Computed values

According to rev-vdW-DF2, a sheet of trigonal PbBrI [P3m1, No. 156] (1-layer-thick film) has a mean nearest-neighbour distance of 3.123 angstrom, a thickness between the outermost atoms of 3.603 angstrom and a length of lattice vector a of 4.477 angstrom. At the rev-vdW-DF2 level, a sheet of monoclinic CrNbS2Se2 [P2/m, No. 10] (1-layer-thick film) shows a mean nearest-neighbour distance of 2.428 angstrom, a thickness between the outermost atoms of 3.361 angstrom, a length of lattice vector a of 3.381 angstrom and a b-axis lattice constant of 5.759 angstrom. At the PBE level, the (110) tetragonal TaRuNiAl surface [P4mm, No. 99] (10.7 Å thick film) shows a mean nearest-neighbour distance of 2.553 angstrom, a separation of the film's two opposite outermost atomic planes of 8.882 angstrom and a shortest interatomic distance of 2.458 angstrom. At the r2SCAN level, the (11-20) rhombohedral Pb4SnTe5 surface [R-3m, No. 166] (4.5 Å thick film) shows a mean nearest-neighbour distance of 3.016 angstrom, a separation of the film's two opposite outermost atomic planes of 2.402 angstrom and a shortest interatomic distance of 2.943 angstrom. At the PBEsol level, the (001) B32 NaTl surface (11.2 Å thick film) shows a mean nearest-neighbour distance of 3.247 angstrom, a separation of the film's two opposite outermost atomic planes of 10.08 angstrom and a shortest interatomic distance of 3.183 angstrom. According to PBEsol, the (100) D023 ZrAl3 surface [I4/mmm, No. 139] (6.0 Å thick film) has a mean nearest-neighbour distance of 2.819 angstrom, a separation of the film's two opposite outermost atomic planes of 4.177 angstrom and a shortest interatomic distance of 2.786 angstrom. At the PBE level, the (001) surface of MoPt2-type VPt2 [Immm] (4.2 Å film) shows a mean nearest-neighbour distance of 2.738 angstrom, a separation of the film's two opposite outermost atomic planes of 2.796 angstrom and a shortest interatomic distance of 2.738 angstrom. According to PBEsol, the (010) orthorhombic Ga2AlAsSb2 surface [Imm2, No. 44] (8.5 Å thick film) has a mean nearest-neighbour distance of 2.550 angstrom, a separation of the film's two opposite outermost atomic planes of 7.002 angstrom and a shortest interatomic distance of 2.444 angstrom. At the rev-vdW-DF2 level, a sheet of rhombohedral RuFeBr6 [R3, No. 146] (layer count 2) shows a mean nearest-neighbour distance of 2.500 angstrom, a thickness between the outermost atoms of 8.798 angstrom and an average layer-to-layer distance of 5.914 angstrom. At the PBEsol level, the (10-10) trigonal Zr3CN2 surface [P-3m1, No. 164] (11.3 Å thick film) shows a mean nearest-neighbour distance of 2.178 angstrom, a separation of the film's two opposite outermost atomic planes of 9.939 angstrom and a shortest interatomic distance of 2.024 angstrom. At the PBEsol level, the (10-10) surface of InAlO3 [P63/mmc] (5.6 Å film) shows a mean nearest-neighbour distance of 1.900 angstrom, a separation of the film's two opposite outermost atomic planes of 4.657 angstrom and a shortest interatomic distance of 1.752 angstrom. According to PBEsol, the (11-20) rhombohedral Hg2AsI surface [R3m, No. 160] (4.5 Å thick film) has a mean nearest-neighbour distance of 2.598 angstrom, a separation of the film's two opposite outermost atomic planes of 3.208 angstrom and a shortest interatomic distance of 2.520 angstrom.